HSE06 on r2SCAN geometries gives a Zn atom (bonded to 4 O at 1.93 to 2.05 Å) in low-density a-InGaZnO₄ model with ρ = 4.75 g·cm⁻³ (no defects, quench #1) (remark: such values missed their lab check; a learned potential made the glass) a ⁶⁷Zn quadrupole coupling C_Q (eQV_zz/h) of -16.7 MHz.